Crystal  Symmetry  Case  Theory  Result  measured
copper peroxide  No. 141  -  r2SCAN+D3(BJ)  ρ_calc 5.052 g/cm3; average distance from each atom to its closest neighbor 1.846 Å; cell parameter a 3.741 Å; c-axis length 8.978 Å; shortest interatomic distance involving Cu 1.846 Å  -
double perovskite BYNO  -  (001)-plane biaxial strain: +2.4%  r2SCAN  ρ_calc 5.849 g/cm3; average distance from each atom to its closest neighbor 2.228 Å; shortest Y–neighbor distance in the first coordination shell 2.205 Å; distance from Y to its farthest first-shell neighbor 2.300 Å; strain along the (001) plane normal -1.143 %  unstrained Ba2YNbO6 (Fm-3m): density = 6.11 g/cm³